{"compound": "borophosphosilicate glass with three B and two P to 14 Si (modelled as Si28B6P4O75)", "system": "reaction Si-O + NH3 → Si-NH2 + H-O of one molecule with one Si-O bond, at one 1.66 Å bond picked for a low transition state, with the attacked Si bonded to 4 O, and the leaving O to 1 P and 1 Si at an angle of 123° to the bond", "method": "transition-state theory on r2SCAN+rVV10", "remark": "not checked against measurements; the glass is a bond-switching model; other bonds change too; may be several orders of magnitude too high; no tunnelling or back reaction", "log10 of the rate constant in s⁻¹ (once the molecule is beside the bond, 25 °C)": 0.2}
{"compound": "pristine AlN (10-10) facet", "system": "C atom (bonded to H and 2 C; one of 5 alike) of intact adsorbed aniline, coverage 1.08 per nm²", "method": "r2SCAN ΔSCF on r2SCAN+rVV10 geometries", "remark": "not checked against measurements", "core-level C 1s binding-energy shift (relative to C bonded to H and 2 C in gaseous aniline, 1.39 and 1.40 Å from its heavy neighbours) [eV]": 0.47, "initial-state part of the C 1s shift (relative to C bonded to H and 2 C in gaseous aniline, 1.39 and 1.40 Å from its heavy neighbours) [eV]": 1.71, "final-state (screening) part of the C 1s shift (relative to C bonded to H and 2 C in gaseous aniline, 1.39 and 1.40 Å from its heavy neighbours) [eV]": -1.24}
{"compound": "hexafluoroacetylacetone (enol) adsorbed on bare α-Al2O3(0001)", "system": "coverage 0.73 per nm², reacted: split into C5HO2F6 (on Al) and H (on O), 1 O-H bond opened", "method": "RPBE-D3//r2SCAN+rVV10", "remark": "not checked against measurements; other products may be lower", "reactive adsorption energy from the gas (negative if exothermic) [eV]": -2.60}
{"compound": "gaseous ReOF2", "system": "name: difluorooxorhenium", "method": "ωB97X-D3(BJ)", "Re-O distance [Å]": 1.646, "Re-F distance (center to ligand) [Å]": 1.845, "F-Re-F angle [degrees]": 118, "F-Re-O angle [degrees]": 121}